Calculated properties

Formula & Symmetry & System & Theory & Result \\
\hline
NiAs-type CoSe & - & double counting: fixed, kelvin: 600 & PBEsol+DMFT at 600 K with a fixed double counting, paramagnetic & paramagnetic DMFT band gap 0.0 eV; DMFT mass enhancement 2.8; DMFT Sommerfeld coefficient per mole of formula units 15.1 mJ/(mol K²); max. long-lived local moment m_z (DMFT, PM phase) 0.8 μ_B; largest equal-time local moment ⟨m_z²⟩^(1/2) from dynamical mean-field theory (DMFT) 1.59 μ_B \\
ZrFe4As2 & P42/mnm & double counting: fixed, kelvin: 600 & PBEsol+DMFT at 600 K with a fixed double counting, paramagnetic & paramagnetic DMFT band gap 0.0 eV; DMFT mass enhancement 2.7; DMFT Sommerfeld coefficient per mole of formula units 104.8 mJ/(mol K²); max. long-lived local moment m_z (DMFT, PM phase) 1.2 μ_B; largest equal-time local moment ⟨m_z²⟩^(1/2) from dynamical mean-field theory (DMFT) 2.11 μ_B \\
Fe(BF4)F & P4/n & double counting: following, kelvin: 600 & PBEsol+DMFT at 600 K, paramagnetic & paramagnetic DMFT band gap 5.4 eV; max. long-lived local moment m_z (DMFT, PM phase) 3.9 μ_B; largest equal-time local moment ⟨m_z²⟩^(1/2) from dynamical mean-field theory (DMFT) 3.94 μ_B \\
V6Ni16Si7 & Fm-3m & double counting: fixed, kelvin: 600 & PBEsol+DMFT at 600 K with a fixed double counting, paramagnetic & paramagnetic DMFT band gap 0.0 eV; DMFT mass enhancement 1.7; DMFT Sommerfeld coefficient per mole of formula units 104.8 mJ/(mol K²); max. long-lived local moment m_z (DMFT, PM phase) 1.0 μ_B; largest equal-time local moment ⟨m_z²⟩^(1/2) from dynamical mean-field theory (DMFT) 2.15 μ_B \\
FePdP & Pnma & double counting: fixed, kelvin: 600 & PBEsol+DMFT at 600 K with a fixed double counting, paramagnetic & paramagnetic DMFT band gap 0.0 eV; DMFT mass enhancement 2.0; DMFT Sommerfeld coefficient per mole of formula units 21.0 mJ/(mol K²); max. long-lived local moment m_z (DMFT, PM phase) 0.8 μ_B; largest equal-time local moment ⟨m_z²⟩^(1/2) from dynamical mean-field theory (DMFT) 1.82 μ_B \\
CsTi2OTe2 & P4/mmm & - & PBEsol+DMFT at 600 K with a fixed double counting, paramagnetic & paramagnetic DMFT band gap 0.0 eV; DMFT mass enhancement 1.7; DMFT Sommerfeld coefficient per mole of formula units 11.6 mJ/(mol K²); largest equal-time local moment ⟨m_z²⟩^(1/2) from dynamical mean-field theory (DMFT) 1.59 μ_B; max. long-lived local moment m_z (DMFT, PM phase) 0.5 μ_B \\
Heusler Ni₂TiGa & - & double counting: fixed, kelvin: 600 & PBEsol+DMFT at 600 K with a fixed double counting, paramagnetic & paramagnetic DMFT band gap 0.0 eV; DMFT mass enhancement 1.3; DMFT Sommerfeld coefficient per mole of formula units 10.3 mJ/(mol K²); max. long-lived local moment m_z (DMFT, PM phase) 0.1 μ_B; largest equal-time local moment ⟨m_z²⟩^(1/2) from dynamical mean-field theory (DMFT) 1.60 μ_B \\
CoRuBr₆ & C2 & double counting: fixed, kelvin: 600 & PBEsol+DMFT at 600 K with a fixed double counting, paramagnetic & paramagnetic DMFT band gap 0.0 eV; max. long-lived local moment m_z (DMFT, PM phase) 2.4 μ_B; largest equal-time local moment ⟨m_z²⟩^(1/2) from dynamical mean-field theory (DMFT) 2.50 μ_B \\